First-principles data

Pd2Se3 (Pbcn, No. 60); r²SCAN; Pd–Se nearest-neighbor distance 2.52 Å
TaMnCoIr (Pmmm, No. 47); r²SCAN; Mn–Co nearest-neighbor distance 2.65 Å; Ta–Ir nearest-neighbor distance 2.65 Å
CaRhGa5 (P4/mmm, No. 123); r²SCAN; Rh–Ga nearest-neighbor distance 2.54 Å; nearest-neighbour Ga–Ga distance 2.68 Å; Ca–Ga nearest-neighbor distance 2.99 Å
BaCu2Si3 (Cmcm, No. 63); r²SCAN; nearest-neighbour Si–Si distance 2.29 Å; Cu–Si nearest-neighbor distance 2.39 Å; Ba–Si nearest-neighbor distance 3.24 Å
Rb3AsCl6 (P21/c, No. 14); r2SCAN+rVV10; As–Cl nearest-neighbor distance 2.49 Å; Rb–Cl nearest-neighbor distance 3.13 Å
RbHgRu2O8 (C2/m); r²SCAN; Ru–O nearest-neighbor distance 1.73 Å; Hg–O nearest-neighbor distance 2.33 Å; Rb–O nearest-neighbor distance 2.80 Å
VNiPd2 (I4/mmm, No. 139); r²SCAN; Ni–Pd nearest-neighbor distance 2.66 Å; V–Pd nearest-neighbor distance 2.66 Å
Ba2VS4 (I4/mmm, No. 139); r²SCAN; V–S nearest-neighbor distance 2.32 Å; Ba–S nearest-neighbor distance 3.13 Å
Ta3Ir (Pm-3n, No. 223); r²SCAN; nearest-neighbour Ta–Ta distance 2.57 Å; Ta–Ir nearest-neighbor distance 2.87 Å
Na2SrV4O12 (P4/nbm, No. 125); r²SCAN; V–O nearest-neighbor distance 1.65 Å; Na–O nearest-neighbor distance 2.39 Å; Sr–O nearest-neighbor distance 2.57 Å
NaIn2TiI6 (P1); r2SCAN+U+rVV10; Ti–I nearest-neighbor distance 2.81 Å; Na–I nearest-neighbor distance 3.08 Å; In–I nearest-neighbor distance 3.44 Å
In2Te3 (P-3m1, No. 164); r2SCAN+rVV10; In–Te nearest-neighbor distance 2.87 Å
C8H7BrO3 (C2/c); r2SCAN+rVV10; H–O nearest-neighbor distance 0.99 Å; C–H nearest-neighbor distance 1.08 Å; C–O nearest-neighbor distance 1.23 Å; nearest-neighbour C–C distance 1.38 Å; C–Br nearest-neighbor distance 1.90 Å
Y3Bi2Te (Immm, No. 71); r2SCAN+rVV10; Y–Bi nearest-neighbor distance 3.11 Å; Y–Te nearest-neighbor distance 3.12 Å
Te2Br (Cm, No. 8); r2SCAN+rVV10; nearest-neighbour Te–Te distance 2.83 Å; Te–Br nearest-neighbor distance 2.96 Å
gamma2-Mn5Al8 (R3m, No. 160); r²SCAN; nearest-neighbour Mn–Mn distance 2.52 Å; Mn–Al nearest-neighbor distance 2.54 Å
TlHgFeF6 (P-31c); r2SCAN+U; Fe–F nearest-neighbor distance 1.95 Å; Hg–F nearest-neighbor distance 2.31 Å; Tl–F nearest-neighbor distance 2.78 Å
La5Pd5Zn2 (C2/m); r²SCAN; Pd–Zn nearest-neighbor distance 2.56 Å; nearest-neighbour Pd–Pd distance 2.85 Å; La–Pd nearest-neighbor distance 2.99 Å
V2Te3 (P-1, No. 2); r²SCAN; V–Te nearest-neighbor distance 2.67 Å
Sr2BiAlO6 (I4/m, No. 87); r²SCAN; Al–O nearest-neighbor distance 1.91 Å; Bi–O nearest-neighbor distance 2.08 Å; Sr–O nearest-neighbor distance 2.60 Å
Sr6FeN5 (P63/mcm, No. 193); r²SCAN; Fe–N nearest-neighbor distance 1.80 Å; Sr–N nearest-neighbor distance 2.58 Å
Tb6PuO12 (R-3, No. 148); r²SCAN; Pu–O nearest-neighbor distance 2.07 Å; Tb–O nearest-neighbor distance 2.23 Å
ScUCl6 (C2/m, No. 12); r2SCAN+rVV10; Sc–Cl nearest-neighbor distance 2.49 Å; U–Cl nearest-neighbor distance 2.73 Å
Fe7RhN2 (Fm-3m); r²SCAN; Fe–N nearest-neighbor distance 1.91 Å; nearest-neighbour Fe–Fe distance 2.70 Å; Fe–Rh nearest-neighbor distance 2.70 Å
TiCu3Zn9 (C2/m); r²SCAN; nearest-neighbour Cu–Cu distance 2.45 Å; Cu–Zn nearest-neighbor distance 2.45 Å; Ti–Zn nearest-neighbor distance 2.93 Å
Sc4CoSe (Pnma, No. 62); r²SCAN; Sc–Co nearest-neighbor distance 2.59 Å; Sc–Se nearest-neighbor distance 2.84 Å
VNi2 (Cmcm, No. 63); r²SCAN; V–Ni nearest-neighbor distance 2.45 Å; nearest-neighbour Ni–Ni distance 2.48 Å
La3Rh2Ge4 (C2/m, No. 12); r²SCAN; Rh–Ge nearest-neighbor distance 2.45 Å; La–Ge nearest-neighbor distance 3.11 Å
Rb3CeBi3S8 (R-3m, No. 166); r2SCAN+rVV10; Ce–S nearest-neighbor distance 2.74 Å; Bi–S nearest-neighbor distance 2.83 Å; Rb–S nearest-neighbor distance 3.30 Å
CaCu2F9 (P321, No. 150); r²SCAN; Cu–F nearest-neighbor distance 1.82 Å; Ca–F nearest-neighbor distance 2.25 Å
Y4ScCu5 (P4/mmm); r²SCAN; Sc–Cu nearest-neighbor distance 2.81 Å; Y–Cu nearest-neighbor distance 2.98 Å
YHI (R-3m, No. 166); r2SCAN+rVV10; Y–H nearest-neighbor distance 2.20 Å; Y–I nearest-neighbor distance 3.08 Å